DFT results

compound & symmetry & theory & remark & formation energy from the elements [eV/atom] \\
\hline
Hf3ZrIn2 & P-3m1 & revTPSS & doubtful: it includes the strain energy of another functional's geometry & -0.2 \\